Formula & Symmetry & System & Method & Remark & Result \\
\hline
low quartz (silica) & - & complex of Hf substituting for Si and a F interstitial defect, q = -1 & r2SCAN & such values missed their lab check & Si 2p XPS binding energy shift from the pristine host (initial-state approximation, one atom 3.0 Å away from the defect center) -1.36 eV; O 1s XPS binding energy shift from the pristine host (initial-state approximation, one atom 3.1 Å away from the defect center) -0.75 eV; initial-state ΔE_B(O 1s), defective minus perfect crystal, for a single atom 3.2 Å from the defect centre (lower signed value of 2 site types there) -0.99 eV; initial-state O 1s core-level binding energy shift relative to the pristine crystal for an atom 3.2 Å from the defect center (higher value of 2 inequivalent site types at that distance) -0.93 eV; Si 2p XPS binding energy shift from the pristine host (initial-state approximation, one atom 3.3 Å away from the defect center) -0.76 eV; O 1s XPS binding energy shift from the pristine host (initial-state approximation, one atom 3.4 Å away from the defect center) -0.80 eV \\
a-InGaZnO4 & - & Ga atom (neighbours O at 1.91, 1.95, 2.06 and 2.06 Å; H at 1.57 Å; nearest metal Ga at 2.94 Å; 1.57 Å from the defect) at an O vacancy holding one H (charge +1; as H on metal; the missing O was bonded to 2 Ga and 1 Zn; nearest metals Ga at 1.9 Å, Zn at 2.4 Å, Ga at 2.9 Å, Ga at 3.0 Å and In at 3.5 Å) & r2SCAN & not checked against measurements; a learned potential made the glass; without the cell's charged background, about 0.2 eV higher per unit of positive charge; with the core hole its sign may differ & Ga 1s XPS binding energy shift (initial-state approximation) referenced to the mean of all Ga sites in the defect-free film -0.18 eV; initial-state gallium 1s core-electron binding energy minus that of the same atom without the defect -0.07 eV \\
Pca2_1 HfO2 (101) slab in vacuum (8 cation layers) & - & 1 by 2 cell, polar axis c, positive face takes up 3 OH⁻ and negative face an equal number of H⁺ per 73 Å² cell & r2SCAN on r2SCAN+rVV10 geometries & not checked against measurements; sensitive to the arrangement of H & electron potential energy in vacuum outside the positive polar surface minus that outside the negative one 0.83 eV \\
CH2NH* dissociation to CH2N* + H* at the (10-15) surface of ruthenium & - & - & RPBE//rev-vdW-DF2 & - & activation energy (E_a) relative to the adsorbed reactant state 1.26 eV; transition-state level on the energy profile, with the gas-phase reactant as zero -0.37 eV \\
bare Si(100) slab with buckled Si–Si dimers in p(2×2) periodicity & - & reaction Ge2H6 → GeH2(GeH3)* + H*, 1.18 nm² surface unit cell & HSE06-D3(BJ)//r2SCAN+rVV10 & not checked against measurements & E(adsorbed products) − E(separated reactants) -2.56 eV \\
NH2/NH-terminated amorphous Si3N4 (4.3 NH2/nm², 4.3 NH/nm²) & - & WCl5 adsorbed on a full inhibitor layer of acetylacetone (enol) (bound by Hacac + NH2* → C5H7O2* + NH3; 3.4 per nm²), less one molecule per cell,, 1.16 nm² surface unit cell, gas-phase pressure of 10 Pa & transition-state theory on r2SCAN+rVV10 & not checked against measurements; one patch of a glass that a learned potential made; the slab has a lower form; with estimated vibrations & log₁₀ of the equilibrium fractional surface coverage of the undissociated molecule at 400 °C, reactions excluded -2.1 \\
4H-silicon carbide & No. 186 & carbon–silicon divacancy, 4H phase, S = 3/2 center at the C h site and Si h site, net charge +1 e, local symmetry close to C_3v & r2SCAN on HSE06 geometries & a state with opposed spins is lower; not HSE06's ground state & total spin-up minus spin-down population of the C atoms 2.83 electrons; total spin-up minus spin-down population of the Si atoms 0.17 electrons \\